Computed values

* Tc2Fe7 (P-3m1): r2SCAN density 8.87 g/cc, formation energy ΔEcp relative to the most competing phases 89 meV per atom, cohesive energy 4.93 eV atom⁻¹, DOS at the Fermi level 0.56 per eV per atom
* Ga3AsTeSe2 (Cm): r²SCAN+rVV10 V/N 25.3 A^3/atom
* Mg3Ta2O8 (C2/c): HSE06 calculated energy gap 6.26 eV
* In2GaAs3 (I-4m2): HSE06 calculated energy gap 0.59 eV
* MnSc2O4 (Fd-3m): HSE06 calculated energy gap 4.39 eV
* Li3Pd5 (Cmmm): r2SCAN net spin moment 0.00 μ_B/atom
* Li2SrGeS4 (I-42m): the study of doping limits (r²SCAN, against HSE06's band edges) n-type doping limit below the conduction band minimum 0.68 eV
* NiRhGe (Pnma): r2SCAN E_f -0.43 eV atom⁻¹
* Sc5Te3 (Pnma): r2SCAN E_f -0.98 eV atom⁻¹
* V3GaC2 (P63/mmc), Ne interstitial (Ne_i): r2SCAN Ne binding energy (one added atom) -5.83 eV, relaxation volume of one Ne interstitial 15.2 Å^3, change in the cell's net magnetic moment due to a single neon interstitial 0.00 μ_B
* Li7NbO6 (R3): HSE06 calculated direct band gap 5.62 eV, calculated band gap including spin-orbit coupling 5.36 eV
* GaSb2Te (P4/mmm), (110) surface: r²SCAN+rVV10 work function Φ 4.51 eV